Simulation summary

We ran r2SCAN+U+rVV10 on Cl6 Cr1 Li1 Rb1 (C2) and found that its formation energy is -1.51 eV per atom. When Au1 Ru1 Y4 (C2/c) is calculated with DFT (r2SCAN), the formation energy is -0.51 eV per atom. When Ba1 Co6 Cu2 O24 Sr7 (Amm2) is calculated with r2SCAN+U, the formation energy is -1.80 eV per atom. When Cl6 In1 Li1 Zn1 (P-31c) is calculated with DFT (r2SCAN), the formation energy is -1.51 eV per atom. When Al2 Ca3 Sn2 (Immm) is calculated with DFT (r2SCAN), the formation energy is -0.57 eV per atom. When Au1 S3 Se1 Sn2 (R-3m) is calculated with r2SCAN+rVV10, the formation energy is -0.33 eV per atom. We ran DFT (r2SCAN) on La1 Pd4 Y3 (Pm) and found that its formation energy is -0.89 eV per atom. When KHC2O4 (P21/c) is calculated with r2SCAN+rVV10, the formation energy is -1.43 eV per atom. We ran r2SCAN+rVV10 on C11H8AuCl2N (Cc) and found that its formation energy is -0.05 eV per atom. We ran DFT (r2SCAN) on Cd1 Cr1 O8 Pa2 (I-4) and found that its formation energy is -2.97 eV per atom. We ran r2SCAN+rVV10 on Gd1 In1 Se1 Te1 (R3m) and found that its formation energy is -1.29 eV per atom. When C6H6O2S (P21/c) is calculated with r2SCAN+rVV10, the formation energy is -0.23 eV per atom. When Fe1 Lu1 Rb1 S3 (P2_1/m) is calculated with r2SCAN+rVV10, the formation energy is -1.59 eV per atom. We ran DFT (r2SCAN) on Ag1 Ca1 F6 Rh1 (P4_2nm) and found that its formation energy is -2.46 eV per atom. When C12H16N2O5 (P-1) is calculated with r2SCAN+rVV10, the formation energy is -0.41 eV per atom. When Cu2 Hf1 Na2 Se4 (C2/m) is calculated with DFT (r2SCAN), the formation energy is -1.07 eV per atom. When Cl5 Cs2 S1 W1 (I4mm) is calculated with r2SCAN+U+rVV10, the formation energy is -1.57 eV per atom. When Cu1 P1 Zr2 (P2_1/m) is calculated with DFT (r2SCAN), the formation energy is -0.94 eV per atom. We ran DFT (r2SCAN) on Ga9 Mg11 Ni4 (Cmmm) and found that its formation energy is -0.18 eV per atom. We ran r2SCAN+rVV10 on AgAl5Po8 (C2) and found that its formation energy is -0.23 eV per atom. We ran r2SCAN+rVV10 on Ge1 Po3 Rb1 (P-1) and found that its formation energy is -0.35 eV per atom. When (NH4)2Zn(H2P2O7)2·2H2O (P-1) is calculated with r2SCAN+rVV10, the formation energy is -1.49 eV per atom. We ran DFT (r2SCAN) on Mg1 Pd3 Sc4 (P4/mmm) and found that its formation energy is -0.67 eV per atom. We ran DFT (r2SCAN) on La1 Pt4 Si1 (Cmcm) and found that its formation energy is -0.95 eV per atom. When Ag1 Cs1 K2 S2 (Pnnm) is calculated with r2SCAN+rVV10, the formation energy is -1.05 eV per atom. We ran DFT (r2SCAN) on Ac2 C1 Cl1 N3 (Cmmm) and found that its formation energy is -1.54 eV per atom. When Bi2 Cl8 K1 Na1 (P2/m) is calculated with r2SCAN+rVV10, the formation energy is -1.53 eV per atom. When CsMgPdF6 (Imma) is calculated with DFT (r2SCAN), the formation energy is -2.67 eV per atom. When La6As5S (C2/m) is calculated with r2SCAN+rVV10, the formation energy is -1.97 eV per atom. When Fr1 Li2 P1 (Pmmn) is calculated with r2SCAN+rVV10, the formation energy is -0.63 eV per atom. We ran DFT (r2SCAN) on Au1 Cu2 In4 (R-3m) and found that its formation energy is -0.12 eV per atom. When Ca4 In1 P2 Sn1 (Amm2) is calculated with r2SCAN+rVV10, the formation energy is -0.93 eV per atom.